First-principles data

LDA run on Al2 Ga1 P1 Sb2 in Imm2, (1 0 0) facet, film thickness 10.5 Å finished: ionization potential (IP) = 5.22 eV
vdW-DF2 run on As1 Ga1 In4 P4 in I-4m2, (1 0 0) facet, film thickness 8.2 Å finished: ionization potential (IP) = 5.35 eV
HISS+SOC run on In3GaAs4 in P3m1, (11-20) surface, 6.3 Å film finished: ionization potential (IP) = 5.76 eV
PBEsol run on γ-MnO2 in C2/m, (0 0 1) facet, film thickness 15.0 Å (remark: not the ground state) finished: ionization potential (IP) = 6.68 eV
r2SCAN run on chlorargyrite (AgCl), (0 0 1) facet, film thickness 16.3 Å finished: ionization potential (IP) = 5.69 eV [experiment: AgCl (Fm-3m): ionisation energy = 6 eV (photoemission threshold)]
HSE06+D3(BJ) run on Al1 Ga1 N1 P1 in P3m1, (11-20) facet, film thickness 7.0 Å finished: ionization potential (IP) = 5.85 eV
HSE06 run on C1 Fe1 N2 in P63/mmc, (11-20) facet, film thickness 6.1 Å (remark: not the ground state; doubtful) finished: ionization potential (IP) = 5.19 eV
LDA run on AgAsO3 in R-3, (11-20) surface, 9.8 Å film finished: ionization potential (IP) = 6.63 eV
TASK run on La1 P1 Se1 in Pnma, (1 1 0) facet, film thickness 10.3 Å finished: ionization potential (IP) = 3.66 eV
HSE03 run on Ga2 In1 Te3, two-dimensional (2D) nanosheet finished: ionization potential (IP) = 5.35 eV
optB86b-vdW run on CaBiO2I in I4mm, (100) surface, 9.9 Å film finished: ionization potential (IP) = 4.29 eV
HSE06@PBE run on Mg1 Pb1 S1 Se1 in P-6m2, (11-20) facet, film thickness 3.9 Å finished: ionization potential (IP) = 5.88 eV
HSE03 run on Mg2 Pb1 S3, (11-20) surface slab, thickness t ≈ 8 Å (ordered-cell indices), Sn substitution at the outermost Pb sites finished: ionization potential (IP) = 5.37 eV
SG4 run on Au2 Rb2 Se1 Te1 in Amm2, (0 1 0) facet, film thickness 10.5 Å (remark: doubtful: the cells may differ in a second way, such as a distortion that only some of them made, so their differences needn't come from the stated change) finished: ionization potential (IP) = 4.04 eV
PBEsol run on LiO2 in Pbca, (001) surface, 7.4 Å film finished: ionization potential (IP) = 4.91 eV
r2SCAN run on Ge1 O6 Si1 Sn1 in P312, (11-20) facet, film thickness 9.6 Å finished: ionization potential (IP) = 8.12 eV